DFT results

Compound; Symmetry; Case; Theory; Remark; Result
gaseous Ta(NtBu)(NEtMe)2⁺; -; rearranged, cation of: (tert-butylimido)bis(ethylmethylamido)tantalum; ωB97M-V//ωB97X-D3(BJ); -; ground-state spin multiplicity 1
reaction Co(CO)3(NO)(g) + 2 SiH4(g) → CoSi2(s) + 3 CO(g) + 4 H2(g) + NO(g); -; -; optB88-vdW//rev-vdW-DF2; this method missed its lab check, putting depositions too far uphill; "electronic reaction energy 2.29 eV; reaction free energy with each gas at 1 bar (200 °C) -0.93 eV; reaction free energy with each gas at 1 bar (300 °C) -1.53 eV; reaction free energy with each gas at 1 bar (400 °C) -2.13 eV"
pristine RuAl(110); -; N atom (bonded to 2 C, and to Al and Ru of the surface) of intact adsorbed pyridine, 1.00 nm⁻² coverage; PBEsol ΔSCF on r²SCAN+rVV10 geometries; its lab check passed, but had no case like this; core-level N 1s binding energy (from the Fermi level, calibrated to one measured line) 398.57 eV
an isolated pair of neutral K and La atoms; -; lowest electronic state found, relative to the separate atoms; scalar-relativistic r²SCAN; "not checked against measurements; r2SCAN's free La atom has a configuration that isn't the lowest in CCSD(T)"; "interaction energy (1 Å apart) 180.4 eV; interaction energy (1.1 Å apart) 122.9 eV; interaction energy (1.2 Å apart) 83.89 eV; interaction energy (1.3 Å apart) 59.11 eV; interaction energy (1.4 Å apart) 42.06 eV; interaction energy (1.5 Å apart) 30.23 eV"
zinc-blende Si0.5Ge0.5; F-43m; vanadium interstitial, alloy with ordered site occupancies, energetically preferred defect structure taken separately for each charge; HSE06 hybrid DFT; "the spin is unsure; not checked against measurements"; "lowest principal value of the elastic dipole (positive if it expands the crystal) (charge +1, Fermi level at the valence band top) 4.4 eV; middle principal value of the elastic dipole (positive if it expands the crystal) (charge +1, Fermi level at the valence band top) 5.7 eV; highest principal value of the elastic dipole (positive if it expands the crystal) (charge +1, Fermi level at the valence band top) 5.7 eV"
NH3 on N-precovered Ru(0001) (5.9 N/nm²); -; in-plane cell area 1.02 nm²; rev-vdW-DF2; -; "net Bader charge on the adsorbate 0.18 e; work function change on adsorption -0.84 eV; highest harmonic wavenumber of the adsorbate 3416 cm-1"
hydroxylated (-111) face of monoclinic-phase HfO2 bearing 2.3 terminal and 2.3 bridging OH groups per square nanometer; -; "N atom (in C9H24HfN3; bonded to 2 C and Hf, and to Hf of the surface; one of 2 alike) of the adsorbed product of the step O-H* + Hf(NEtMe)4 → O-Hf(NEtMe)3* + HNEtMe, 0.76 nm⁻² coverage"; r²SCAN ΔSCF on r²SCAN+rVV10 geometries; "its lab check passed, but had no case like this; the product may have lower forms"; core-level N 1s binding energy (from the vacuum level of the adsorbate-free surface, calibrated to one measured line) 402.98 eV
IrAl; Pm-3m; 0.2 atomic percent excess iridium; PBEsol + dilute-defect thermodynamics; "the same calculation in r2SCAN missed its lab check on diffusion in compounds; pairs of vacancies form at almost no cost in this crystal"; "effective activation energy at 300 °C of diffusion by the Al vacancy, formation plus migration 2.44 eV; effective activation energy at 300 °C of diffusion by the Ir vacancy, formation plus migration 4.77 eV; effective activation energy at 300 °C of diffusion by the Al antisite-vacancy pair, formation plus migration 7.08 eV; effective activation energy at 300 °C of diffusion by the Ir antisite-vacancy pair, formation plus migration 4.40 eV; effective activation energy at 300 °C of diffusion by the Ir interstitial, formation plus migration 8.17 eV"
reaction SnClBr(g) + e⁻ → SnBr⁺(g) + Cl(g) + 2e⁻; -; -; CCSD(T)//ωB97X-D3(BJ); not checked against measurements; thermochemical threshold energy at 0 K 10.95 eV
the gas-phase silylation TiCpCl3 + SiH4 → Ti(SiH3)Cl3 + CpH; -; -; ωB97X-D3(BJ); -; "reaction entropy at 298 K and 1 bar 34.4 J/(mol K); zero-point contribution to the reaction enthalpy 1.6 kJ/mol"
AlN; -; N(i)–N(i) center, charge 0, atom: N with 4 Al at 1.79 to 1.97 Å, 2.4 Å from the defect; HSE06 ΔSCF on r²SCAN geometries; such values missed their lab check; core-level N 1s binding-energy shift (relative to the perfect crystal) -0.53 eV
gaseous FCO; -; name: fluoroformyl radical; ωB97M-V//ωB97X-D3(BJ); -; "F 2p share of the extra electron's orbital in the much stretched anion 55 %; C 2s share of the extra electron's orbital in the much stretched anion 17 %; C 2p share of the extra electron's orbital in the much stretched anion 13 %; O 2p share of the extra electron's orbital in the much stretched anion 12 %; root-mean-square radius of the extra electron's orbital in the much stretched anion 1.5 Å"
Pca2₁ Hf0.5Zr0.5O2 with 3.12% Ca on cation sites, compensated by vacancies on 1.56% of O sites; -; (111) growth plane, +2% biaxial strain, disorder represented by a single quasi-random Zr16Hf15CaO63 supercell; r²SCAN+rVV10; not checked against measurements; "lattice constant a 5.296 Å; lattice constant b 5.089 Å; lattice constant c 5.114 Å"
Pca2₁ Hf0.5Zr0.5O2 with 6.25% Sr on cation sites, compensated by vacancies on 3.12% of O sites; -; no applied stress, one SQS realization with cell contents Hf15Zr15Sr2O62; r²SCAN+rVV10; not checked against measurements; "Hill bulk modulus 198 GPa; Hill shear modulus 98 GPa"
α-quartz SiO2; P3221; C(Si)–Ge(Si) center, charge -1, spin 1/2, about C1 symmetry, nucleus: O with 1 C at 1.32 Å and 1 Ge at 2.00 Å, 2.0 Å from the atom with the most spin; HSE06 hybrid DFT; this charge is never the stable one; "isotropic ¹⁷O hyperfine coupling a -140 MHz; axial ¹⁷O hyperfine coupling b (A∥ = a + 2b) -32.4 MHz; quadrupole coupling eQVzz/h of ¹⁷O -9.16 MHz; field-gradient asymmetry η 0.57; net spin on the atom (in its Voronoi cell) 0.186 electrons; net s spin on the atom (in its PAW sphere) 0.016 electrons"
a-Al2O3 with an OH site density of 7.2 sites/nm²; -; reaction SiMe3(NEt2) → SiMe3* + NEt2* (SiMe3(NEt2) = (diethylamino)trimethylsilane), A = 1.11 nm² per cell; optB88-vdW//r²SCAN+rVV10; "r2SCAN+rVV10 missed its lab check on barriers; one patch of a glass that a learned potential made; the slab has a lower form"; "activation barrier (from the adsorbed state) 1.59 eV; transition-state energy (relative to the separated reactants) 0.32 eV"
disordered RuO2 layer on Ru(0001), with 3.8 OH per nm² (a model of ruthenium's native oxide); -; "reaction O-[C3H9Si]* + Ru(EtCp)2 → O-Ru(EtCp)* + [C3H9Si]EtCp (Ru(EtCp)2 = bis(ethylcyclopentadienyl)ruthenium) at a full inhibitor layer of (dimethylamino)trimethylsilane (bound by SiMe3(NMe2) + H* → SiC3H9* + C2H7N; 2.5 per nm²), less one molecule per cell,, lateral cell area 1.57 nm², under 10 Pa of gas"; transition-state theory on optB88-vdW//r²SCAN+rVV10; "not checked against measurements; a structure isn't fully relaxed; from a constrained structure, not a true saddle; its electronic state is in doubt; one patch of a glass that a learned potential made; other bonds change too; the final products' energy is unknown; with estimated vibrations"; "log10 of the net rate per site in s⁻¹, ignoring competing reactions (150 °C) -32.0; log10 of the net rate per site in s⁻¹, ignoring competing reactions (250 °C) -26.3; log10 of the net rate per site in s⁻¹, ignoring competing reactions (350 °C) -22.3"
hydroxylated monoclinic ZrO2 (-111) surface with a bridging OH density of 4.5 nm⁻²; -; bis(dimethylamino)dimethylsilane adsorbed, A = 1.33 nm² per cell; r²SCAN+rVV10; "not checked against measurements; includes a rearrangement of the surface"; molecular adsorption energy (negative if bound) -1.58 eV
Co_4 on one layer of hexagonal BN (h-BN); -; most favorable stacked or standing-up configuration; r²SCAN+rVV10; -; "shortest Co-Co distance within the cluster 2.23 Å; shortest distance to a surface N atom 2.05 Å; net Bader charge on the cluster 0.25 e; net Hirshfeld spin moment on the cluster 8.1 μB; adhesion energy against the free cluster frozen in this shape (positive if bound) 1.43 eV"
gaseous Ga(NEtMe)2; -; name: bis(ethylmethylamido)gallium; ωB97M-V//ωB97X-D3(BJ); -; root-mean-square radius of the orbital emptied by vertical ionization 2.1 Å
bare Cu(111); -; "reaction TaCl5 → TaCl4* + Cl* at a full inhibitor layer of aniline (bound by aniline → C6H6N* + ½ H2; 5.4 per nm²), less one molecule per cell,, 1.48 nm² cell, gas at 10 Pa"; transition-state theory on r²SCAN+rVV10; "not checked against measurements; from a constrained structure, not a true saddle; the product can fall back, so it assumes a further step that takes 1 s; the top may be a constrained point on the way into the layer; with estimated vibrations"; "log10 of the net rate per site in s⁻¹, ignoring competing reactions (250 °C) -25.4; log10 of the net rate per site in s⁻¹, ignoring competing reactions (400 °C) -22.6; log10 of the net rate per site in s⁻¹, ignoring competing reactions (550 °C) -20.8"
gaseous CrCp; -; name: (cyclopentadienyl)chromium; ωB97X-D3(BJ); -; zero-point energy 2.258 eV
Ti2CN; I41/amd; Cu on N's site, an ordered alloy; PBEsol on r²SCAN geometries; not checked against measurements; solution energy (against bulk Cu and N2) 5.81 eV
the intermediate in the aqueous oxidation of the Si-H bond of Si(GeH3)(SiH3)2-H (a cluster model of SiGe) by HO2⁻; -; "3 further explicit waters, etchant at 1 mol/L, multistep oxidation; at this point: adduct"; ωB97M-V/SMD//B3LYP-D4; -; "Si-H Wiberg bond order (bond to the leaving group) 0.89; intrinsic atomic orbital charge on the central Si 0.45 e; intrinsic atomic orbital charge on the leaving H -0.16 e; Si-O Wiberg bond order (new bond) 0.43"